Calculated properties

compound & symmetry & system & functional & remark & E_vac − EF [eV] \\
\hline
monoclinic Al5 Ni4 Ru1 & C2/m & (100)-oriented surface, thickness t = 5.9 Å & HISS & - & 4.3 \\
CaGe3 & I4/mmm & (101) surface, 12.6 Å film & DFT (LDA) & - & 4.4 \\
tetragonal Al2 Nb1 Pt3 & P4/mmm & (110)-oriented surface, thickness t = 8.0 Å & hybrid DFT (HSE06) & - & 4.7 \\
Ca2RhZn3 & P63/mmc & (10-10) surface, 9.2 Å film & DFT (LDA) & - & 1.8 \\
hexagonal Al3 Ge2 Mg3 Zn1 & P-62m & (10-10)-oriented surface, thickness t = 17.5 Å & DFT (r2SCAN) & - & 3.8 \\
HfZrAg & I4mm & (100) surface, 6.4 Å film & DFT (LDA) & - & 3.8 \\
tetragonal As1 Cu1 In2 S2 & I-4m2 & (100)-oriented surface, thickness t = 10.2 Å & rev-vdW-DF2 & - & 4.6 \\
HfZrCoNi & Amm2 & (110) surface, 5.0 Å film & vdW-DF2 & - & 3.6 \\
trigonal As2 La1 Mg1 Ni2 & P-3m1 & (10-10)-oriented surface, thickness t = 10.7 Å & EV93 & - & 4.0 \\
monoclinic Co1 S4 Ti2 & C2/m & (001)-oriented surface, thickness t = 5.1 Å & DFT (PBEsol) & - & 5.0 \\
orthorhombic Al1 Ta3 & Cmcm & (001)-oriented surface, thickness t = 9.3 Å & optB88-vdW & - & 5.1 \\
Au2Ag & Cmcm & (100) surface, 4.1 Å film & hybrid DFT (HSE06) & - & 4.8 \\
orthorhombic Ag5 Pd1 & Cmmm & (100)-oriented surface, thickness t = 4.0 Å & DFT (r2SCAN) & - & 4.5 \\
hexagonal Ca3 In3 Pd1 Sn2 & P-62m & (10-10)-oriented surface, thickness t = 6.5 Å & DFT (r2SCAN) & - & 3.7 \\
hexagonal Ge1 Mn1 Sc1 & P-62m & (10-10)-oriented surface, thickness t = 22.6 Å & DFT (r2SCAN) & doubtful & 3.2 \\
ZrRuSb & F-43m & (110) surface, 6.6 Å film & hybrid DFT (HSE06) & - & 3.8 \\